Simulation summary

BaF2O7Si2Y2 in P-1, vacant Ba site (VBa) / r2SCAN with HSE06 band edges / no. of unpaired e⁻ (charge -1) 1 / no. of unpaired e⁻ (charge -2) 0.00